First-principles data

crystal & space group & functional & volume per atom [Å³ per atom] \\
\hline
Ag2MgBr4 & I-42m & r2SCAN+rVV10 & 29.9 \\